DFT results

LaPd4Ge2 (P42/mnm, no. 136) by DFT-PBEsol -> E_f -0.77 eV atom⁻¹
V6W5Mo (Immm), (001) surface, 6.4 Å film by DFT-r2SCAN -> surface formation energy 3.24 J/m²